First-principles data

At the AM05 level, a (110)-oriented film of La2AlSi (ca. 10 Å thick, in the ordered crystal's own setting) shows an average DOS within approximately ±0.2 eV of the Fermi level of 0.730 states/eV per atom. At the hybrid DFT (HSE06) level, Ca3Mg4Sc [P4/mmm] shows an average DOS within approximately ±0.2 eV of the Fermi level of 0.691 states/eV per atom. At the vdW-DF level, ScFeGe(100) surface [I4/mmm] (film thickness 7.8 Å) shows an average DOS within approximately ±0.2 eV of the Fermi level of 0.979 states/eV per atom, a near-EF spin polarization of -53.38 % and a max. atomic spin moment ms of 1.680 μ_B. At the DFT (r2SCAN) level, Co5Si(110) surface [P4/mmm] (film thickness 5.4 Å) shows an average DOS within approximately ±0.2 eV of the Fermi level of 0.756 states/eV per atom, a near-EF spin polarization of -60.55 % and a max. atomic spin moment ms of 2.011 μ_B. According to DFT (PBEsol), YIr2O6(11-20) surface [P-31m] (film thickness 10.4 Å) (remark: not the ground state) has an average DOS within approximately ±0.2 eV of the Fermi level of 0.450 states/eV per atom. At the r2SCAN+SOC level, La3RhAg2In3 [P-62m] shows an average DOS within approximately ±0.2 eV of the Fermi level of 0.892 states/eV per atom. According to DFT (PBEsol), a (110) film of RuIr8 (about 12 Å thick ({100} on the underlying cubic axes)) has an average DOS within approximately ±0.2 eV of the Fermi level of 0.980 states/eV per atom. According to SOGGA, La2NiSn4 [Amm2] has an average DOS within approximately ±0.2 eV of the Fermi level of 0.508 states/eV per atom.